Task: estimate the DFT (PBEsol) result for the band of the O-H stretch of OH bonded to Si (2 modes per cell) at the reacting site before the step O-H* + SiCl4 → O-SiCl3* + HCl on amorphous SiO₂ surface with 4.1 OH groups per nm² (slab model with a cell area of 1.5 nm²) (remark: not checked against measurements; one small patch, and a learned potential made the glass).
Answer: infrared intensity per cell for polarization perpendicular to the surface 67 km/mol

Q: What does r2SCAN+rVV10 give for the band of the Ge-H stretch of GeH bonded to two Ge (one mode per cell) at the reacting site after the step GeH3* → GeH* + H2(g) (at two bonded surface atoms (Ge-GeH3 and Ge-H)) on Si(110) covered with hydrogen except at the reacting site (slab model with a cell area of 1.3 nm²) (remark: not checked against measurements; this method's intensities are noisy on Si and Ge, and weak ones by twofold or more; the product may have lower forms)?
A: The infrared intensity per cell for polarization perpendicular to the surface is 1.0 km/mol.

Q: What does DFT (PBEsol) give for the band of the N-H stretch of hydrogen-bonded NH bonded to two Si (one mode per cell) on amorphous Si3N4 with 4.3 F and 4.3 NH per nm² (slab model with a cell area of 1.2 nm²) (remark: not checked against measurements; one small patch, and a learned potential made the glass; rough, from few k-points)?
A: The sum of the two in-plane components of the infrared intensity per cell is 62 km/mol.